adsorbed C2H2 on the Al-terminated ZrAl3(110) slab in the D0₂₃ structure / detailed balance with unit sticking on r2SCAN+rVV10//rev-vdW-DF2 (remark: the same calculation in rev-vdW-DF2 missed its lab check on binding energies) / log10 of the desorption rate constant in s⁻¹ at 200 °C -12.0 / log10 of the desorption rate constant in s⁻¹ at 300 °C -6.9 / log10 of the desorption rate constant in s⁻¹ at 400 °C -3.3
SiH2Br2 adsorbate on a Sc/Si-terminated ScSi(010) slab (bulk axes c < a < b) / detailed balance with unit sticking on RPBE//rev-vdW-DF2 (remark: the same calculation in rev-vdW-DF2 missed its lab check on binding energies; an adsorbate has partly split; some starts fell apart, so it may be short-lived) / log10 of the desorption rate constant in s⁻¹ at 200 °C -6.7 / log10 of the desorption rate constant in s⁻¹ at 300 °C -2.8 / log10 of the desorption rate constant in s⁻¹ at 400 °C -0.1
atomic F adsorbed on Al/Cu-terminated η2-CuAl(001) (axes b < c < a) / detailed balance with unit sticking on optB88-vdW//rev-vdW-DF2 (remark: the same calculation in rev-vdW-DF2 missed its lab check on binding energies) / log10 of the desorption rate constant in s⁻¹ at 200 °C -47.5 / log10 of the desorption rate constant in s⁻¹ at 300 °C -36.7 / log10 of the desorption rate constant in s⁻¹ at 400 °C -29.2
adsorbed SiI4 on Si/Ti-terminated Ti5Si3(0001) / detailed balance with unit sticking on optB88-vdW//rev-vdW-DF2 (remark: the same calculation in rev-vdW-DF2 missed its lab check on binding energies; the program warned about an electronic state; some starts fell apart, so it may be short-lived) / log10 of the desorption rate constant in s⁻¹ at 200 °C -7.9 / log10 of the desorption rate constant in s⁻¹ at 300 °C -3.7 / log10 of the desorption rate constant in s⁻¹ at 400 °C -0.7
I_ad on the Co/Si-terminated (110) facet of CoSi2 / detailed balance with unit sticking on rev-vdW-DF2 (remark: this method missed its lab check on binding energies) / log10 of the desorption rate constant in s⁻¹ at 200 °C -13.7 / log10 of the desorption rate constant in s⁻¹ at 300 °C -8.9 / log10 of the desorption rate constant in s⁻¹ at 400 °C -5.5
O2* on Al-terminated NiAl(100) / detailed balance with unit sticking on rev-vdW-DF2 (remark: this method missed its lab check on binding energies; some starts fell apart, so it may be short-lived) / log10 of the desorption rate constant in s⁻¹ at 200 °C -25.1 / log10 of the desorption rate constant in s⁻¹ at 300 °C -18.0 / log10 of the desorption rate constant in s⁻¹ at 400 °C -13.0
AlI3 on the (101) face of Al/Cu-terminated θ-CuAl2 / detailed balance with unit sticking on optB88-vdW//rev-vdW-DF2 (remark: the same calculation in rev-vdW-DF2 missed its lab check on binding energies) / log10 of the desorption rate constant in s⁻¹ at 200 °C -3.4 / log10 of the desorption rate constant in s⁻¹ at 300 °C 0.1 / log10 of the desorption rate constant in s⁻¹ at 400 °C 2.5
SiH2I2* on Si-terminated Mo5Si3(110) / detailed balance with unit sticking on RPBE//rev-vdW-DF2 (remark: the same calculation in rev-vdW-DF2 missed its lab check on binding energies; some starts fell apart, so it may be short-lived) / log10 of the desorption rate constant in s⁻¹ at 200 °C 12.6 / log10 of the desorption rate constant in s⁻¹ at 300 °C 13.4 / log10 of the desorption rate constant in s⁻¹ at 400 °C 14.0